Simulation summary

Formula	Case	Theory	Remark	Result
theta-aluminum(III) oxide	Hf_Al-H_i, net charge +1, electron spin 1/2, host Al site with 6 bonds to O averaging 1.93 Å, symmetry close to Cs	DD-PBE0 on HSE06 geometries	this charge is never the stable one	combined contribution of all aluminum atoms to the net spin magnetisation 0.10 electrons; combined contribution of all hydrogen atoms to the net spin magnetisation 0.35 electrons; combined contribution of all hafnium atoms to the net spin magnetisation 0.18 electrons; combined contribution of all oxygen atoms to the net spin magnetisation 0.37 electrons
wurtzite aluminium nitride	O_N-Ti_Al, q = +1, S = 1/2, approximate Cs symmetry	r2SCAN on HSE06 geometries	-	combined contribution of all aluminum atoms to the net spin magnetisation 0.05 electrons; combined contribution of all nitrogen atoms to the net spin magnetisation 0.04 electrons; combined contribution of all oxygen atoms to the net spin magnetisation 0.04 electrons; combined contribution of all titanium atoms to the net spin magnetisation 0.87 electrons